First-principles data

Calculations on Fe2NbS3 (P21/m) with r²SCAN+rVV10 yield a mean Bader basin volume V_Bader of Fe of 11.5 Å3, a mean Bader basin volume V_Bader of Nb of 13.1 Å3 and a mean Bader basin volume V_Bader of S of 24.6 Å3. Calculations on Au3Al2 (Pnma) with r²SCAN yield a mean Bader basin volume V_Bader of Au of 24.4 Å3 and a mean Bader basin volume V_Bader of Al of 7.0 Å3. Calculations on orthorhombic Ba2ZnF6 (Cmce) with r²SCAN yield a mean Bader basin volume V_Bader of Ba of 22.9 Å3, a mean Bader basin volume V_Bader of Zn of 8.5 Å3 and a mean Bader basin volume V_Bader of F of 13.6 Å3. Calculations on orthorhombic Cu4Au3Zn (Immm) with r²SCAN yield a mean Bader basin volume V_Bader of Cu of 11.4 Å3, a mean Bader basin volume V_Bader of Au of 18.6 Å3 and a mean Bader basin volume V_Bader of Zn of 11.1 Å3. With r²SCAN, we obtain for trigonal PdF3 (P321) a mean Bader basin volume V_Bader of Pd of 12.6 Å3 and a mean Bader basin volume V_Bader of F of 14.4 Å3. Calculations on Ba2AgGe2Si (Fmmm) with r²SCAN yield a mean Bader basin volume V_Bader of Ba of 28.3 Å3, a mean Bader basin volume V_Bader of Ag of 26.4 Å3, a mean Bader basin volume V_Bader of Ge of 28.1 Å3 and a mean Bader basin volume V_Bader of Si of 26.4 Å3. With r²SCAN+rVV10, we obtain for C16H16N2O (P21) a mean Bader basin volume V_Bader of C of 10.4 Å3, a mean Bader basin volume V_Bader of H of 6.2 Å3, a mean Bader basin volume V_Bader of O of 17.0 Å3 and a mean Bader basin volume V_Bader of N of 16.6 Å3. Calculations on lithiophorite (LiMn3Al2O6(OH)6) with r²SCAN+U+rVV10 yield a mean Bader basin volume V_Bader of Li of 2.8 Å3, a mean Bader basin volume V_Bader of Mn of 7.2 Å3, a mean Bader basin volume V_Bader of Al of 3.1 Å3, a mean Bader basin volume V_Bader of O of 13.8 Å3 and a mean Bader basin volume V_Bader of H of 1.8 Å3. Calculations on Rb2Li2TiS4 (P42/mcm) with r²SCAN+rVV10 yield a mean Bader basin volume V_Bader of Rb of 28.1 Å3, a mean Bader basin volume V_Bader of Li of 3.5 Å3, a mean Bader basin volume V_Bader of Ti of 9.9 Å3 and a mean Bader basin volume V_Bader of S of 37.4 Å3. Calculations on Sr2ScRh4As3 (P-4m2) with r²SCAN yield a mean Bader basin volume V_Bader of Sr of 17.3 Å3, a mean Bader basin volume V_Bader of Sc of 11.3 Å3, a mean Bader basin volume V_Bader of Rh of 20.8 Å3 and a mean Bader basin volume V_Bader of As of 20.2 Å3. Calculations on WTeSe (P-3m1) with r²SCAN+rVV10 yield a mean Bader basin volume V_Bader of W of 15.5 Å3, a mean Bader basin volume V_Bader of Te of 28.5 Å3 and a mean Bader basin volume V_Bader of Se of 25.1 Å3. Calculations on monoclinic C11H11N3O6S (Cc) with r²SCAN+rVV10 yield a mean Bader basin volume V_Bader of C of 10.5 Å3, a mean Bader basin volume V_Bader of H of 4.7 Å3, a mean Bader basin volume V_Bader of O of 16.6 Å3, a mean Bader basin volume V_Bader of N of 12.3 Å3 and a mean Bader basin volume V_Bader of S of 5.2 Å3. Calculations on tetragonal Y3PN5 (I4/mcm) with r²SCAN yield a mean Bader basin volume V_Bader of Y of 12.4 Å3, a mean Bader basin volume V_Bader of P of 3.4 Å3 and a mean Bader basin volume V_Bader of N of 13.8 Å3. With r²SCAN, we obtain for tetragonal Ag3Sn (I4/mmm) a mean Bader basin volume V_Bader of Ag of 18.2 Å3 and a mean Bader basin volume V_Bader of Sn of 20.8 Å3. With r²SCAN, we obtain for tetragonal KRh2SbAs (I4mm) a mean Bader basin volume V_Bader of K of 21.2 Å3, a mean Bader basin volume V_Bader of Rh of 19.5 Å3, a mean Bader basin volume V_Bader of Sb of 32.0 Å3 and a mean Bader basin volume V_Bader of As of 24.7 Å3. Calculations on La3Sn4Bi (I4/mcm) with r²SCAN yield a mean Bader basin volume V_Bader of La of 24.8 Å3, a mean Bader basin volume V_Bader of Sn of 32.7 Å3 and a mean Bader basin volume V_Bader of Bi of 38.8 Å3.